Simulation summary

zinc-blende silicon carbide, vacancy on the C sublattice, net spin 0 μB at charge +2 and 1 μB at charge +1 by DFT (r2SCAN) (remark: this method missed its lab check) → transition level ε(2+/+) measured from the VBM 1.31 eV, transition level ε(2+/+) measured down from the CBM 0.41 eV
zinc-blende cadmium telluride [F$\bar{4}$3m], vacancy on the Cd sublattice, in its lowest form at each charge by DD-r²SCAN (remark: not checked against measurements) → transition level ε(0/2−) measured from the VBM 0.56 eV, pressure dependence of the (0/-2) level above E$_{V}$, d(E$_{T}$ − E$_{V}$)/dP -68 meV/GPa, d(E$_{C}$ − E$_{T}$)/dp, 0/-2 level 152 meV/GPa